{"compound": "amorphous In-Ga-Zn oxide (In:Ga:Zn = 2:1:1)", "system": "In atom (bonded to 6 O; 3.84 Å from the defect) at an O vacancy (charge 0; the missing O was bonded to 2 In and 2 Zn; nearest metals Zn at 1.6 Å, In at 1.9 Å, In at 2.2 Å, Zn at 2.4 Å and In at 3.5 Å)", "method": "LAK on r2SCAN geometries", "remark": "such values missed their lab check, which had only other elements; a learned potential made the glass", "quadrupole coupling C_Q of ¹¹⁵In [MHz]": -102}
{"compound": "amorphous In-Ga-O with In:Ga = 3:1", "system": "In atom (bonded to 6 O at 2.12 to 2.34 Å), defect-free, quenched sample 4", "method": "r2SCAN with semicore states", "remark": "such values missed their lab check, which had only other elements; a learned potential made the glass", "quadrupole coupling C_Q of ¹¹⁵In [MHz]": 190}